Zn$_{5}$Cd$_{3}$S$_{5}$Se$_{3}$ in P3m1 was studied in PET-OMat-S+D3(BJ) (machine-learned potential), where its compression modulus equals 63 GPa.
Within DFT (PBEsol), TaYSbO in P4/nmm is found to have an E$_{form}$ of -1.68 eV per atom.
Within HSE06 hybrid DFT, GaCoPdTi in F-43m (remark: doubtful: the cell is unstable against strain in DFT) is found to have a polycrystalline longitudinal sound velocity of 5.587 km s⁻¹, a transverse wave speed c$_{T}$ in a polycrystalline solid of 2.977 km s⁻¹ and an elastic Debye temperature θ$_{D}$ of 410.7 K.
ZrTi3N2S2 in P3m1 was studied in SevenNet-0 (machine-learned potential), where its E$_{form}$ equals -1.58 eV per atom.